Computed values

[derived from diffusion Monte Carlo on cohesion (with LDA's fixed nodes, against r2SCAN)] MgNaSb (P4/nmm, no. 129): reduction in cohesive energy by diffusion Monte Carlo = 0.08 eV atom⁻¹
[derived from diffusion Monte Carlo on cohesion (with LDA's fixed nodes, against r2SCAN+rVV10)] S (R-3, no. 148): reduction in cohesive energy by diffusion Monte Carlo = 0.21 eV atom⁻¹
[derived from diffusion Monte Carlo on cohesion (with LDA's fixed nodes, against r2SCAN)] B2SeS (R3m): reduction in cohesive energy by diffusion Monte Carlo = 0.07 eV atom⁻¹
[derived from diffusion Monte Carlo on cohesion (with LDA's fixed nodes, against r2SCAN)] AsSeI (C2/m): reduction in cohesive energy by diffusion Monte Carlo = 0.05 eV atom⁻¹
[derived from diffusion Monte Carlo on cohesion (with LDA's fixed nodes, against r2SCAN+rVV10)] BaCa2Sb2 (P-3m1): reduction in cohesive energy by diffusion Monte Carlo = 0.33 eV atom⁻¹
[derived from diffusion Monte Carlo on cohesion (with LDA's fixed nodes, against r2SCAN)] ScHSe (P-6m2, no. 187): reduction in cohesive energy by diffusion Monte Carlo = 0.08 eV atom⁻¹
[derived from diffusion Monte Carlo on cohesion (with LDA's fixed nodes, against PBE)] BeBaPH (P3m1, no. 156): reduction in cohesive energy by diffusion Monte Carlo = 0.07 eV atom⁻¹
[derived from diffusion Monte Carlo on cohesion (with LDA's fixed nodes, against r2SCAN+rVV10)] δ-NH4Br: reduction in cohesive energy by diffusion Monte Carlo = -0.02 eV atom⁻¹
[derived from diffusion Monte Carlo on cohesion (with LDA's fixed nodes, against r2SCAN+rVV10)] RbClF2 (P4/mmm): reduction in cohesive energy by diffusion Monte Carlo = 0.16 eV atom⁻¹
[derived from diffusion Monte Carlo on cohesion (with LDA's fixed nodes, against r2SCAN)] rock-salt MgSe (Fm-3m): reduction in cohesive energy by diffusion Monte Carlo = 0.05 eV atom⁻¹
[derived from diffusion Monte Carlo on cohesion (with LDA's fixed nodes, against r2SCAN+rVV10)] Cl2O2F2 (P1, no. 1): reduction in cohesive energy by diffusion Monte Carlo = 0.33 eV atom⁻¹
[derived from diffusion Monte Carlo on cohesion (with LDA's fixed nodes, against r2SCAN)] ScNaSe2 (R-3m, no. 166): reduction in cohesive energy by diffusion Monte Carlo = 0.07 eV atom⁻¹
[derived from diffusion Monte Carlo on cohesion (with LDA's fixed nodes, against r2SCAN+rVV10)] H3OI (R3m, no. 160): reduction in cohesive energy by diffusion Monte Carlo = 0.04 eV atom⁻¹
[derived from diffusion Monte Carlo on cohesion (with LDA's fixed nodes, against r2SCAN+rVV10)] YHSe (P-6m2): reduction in cohesive energy by diffusion Monte Carlo = 0.03 eV atom⁻¹